Simulation summary

## ZrSi2O6 [C222], shear strain of +1.5% between the [001] and [100] directions
rigid-ion Morse (force field) results
strain-induced change in total energy: 0.085 meV per atom
shear stress τ: 0.108 GPa

## In5PAs4 [Cm], -3% biaxial strain in the (001) plane
PET-OMat-S (machine-learned potential) results
strain-induced change in total energy: 14.58 meV per atom
mean biaxial stress (tension positive): -2.727 GPa

## Ti3VSi4 [Pmmm], ε_biax = +1.5% in the (010) plane
MACE-MPA-0 (machine-learned potential) results
strain-induced change in total energy: 3.064 meV per atom
mean biaxial stress (tension positive): 1.928 GPa

## ordered Sc2Se1.5Te1.5 [C2], shear strain of +3.6% between the [010] and [001] directions
MS2 results
strain-induced change in total energy: 2.706 meV per atom
shear stress τ: 0.834 GPa

## ordered CdSe0.25Te0.75 [P3m1], (0001) in-plane biaxial strain of +2%, no out-of-plane cell relaxation
DFT (PBE) results
strain-induced change in total energy: 6.141 meV per atom
mean biaxial stress (tension positive): 1.549 GPa

## rutile stannic oxide [P4_2/mnm], uniaxial strain ∥ [001]: -3%
DFT (PBEsol) results
strain-induced change in total energy: 10.97 meV per atom
uniaxial stress (+ tensile, − compressive): -9.745 GPa

## ordered Sn0.25Si0.75 [P-4m2], ε_biax = +1.5% in the (001) plane
DFT-LDA results
strain-induced change in total energy: 4.061 meV per atom
mean biaxial stress (tension positive): 1.923 GPa

## ZrO2 [Pca21], -1% biaxial strain in the (001) plane
rigid-ion Morse (force field) results
strain-induced change in total energy: 4.521 meV per atom
mean biaxial stress (tension positive): -6.437 GPa

## ordered GaP0.5As0.5 [Pmn2_1], ε_biax = -1% in the (001) plane
GFN1-xTB (tight binding) results
strain-induced change in total energy: 1.395 meV per atom
mean biaxial stress (tension positive): -0.982 GPa

## ordered Si0.5Ge0.5 [P6_3mc], ε_biax = -1.5% in the (0001) plane
DFT (PBEsol) results
strain-induced change in total energy: 6.299 meV per atom
mean biaxial stress (tension positive): -3.180 GPa

## ordered Sn0.5Si0.5O2 [C2], uniaxial strain ∥ [010]: +1.6%, transverse dimensions constant
DFT (PBEsol) results
strain-induced change in total energy: 0.247 meV per atom
uniaxial stress (+ tensile, − compressive): 0.603 GPa

## GeBi2Se2Te2, sheet, +1% uniaxial strain in its plane, at right angles to a shortest lattice vector
DFT (PBE) results
strain-induced change in total energy: 0.459 meV per atom
σ2D (uniaxial, tensile positive): 0.742 N/m